First-principles data

HSE predicts that the tin–hydrogen complex (Sn_{Hf}–H_{i}) in monoclinic HfO2 has an E_bind (> 0 is attractive) for Sn_{Hf}× + H_{i}• -> (Sn_{Hf}-H_{i})• of 0.06 eV, an E_bind (> 0 is attractive) for Sn_{Hf}× + H_{i}′ -> (Sn_{Hf}-H_{i})′ of 0.11 eV and an E_bind (> 0 is attractive) for Sn_{Hf}′′ + H_{i}′ -> (Sn_{Hf}-H_{i})′′′ of -0.13 eV.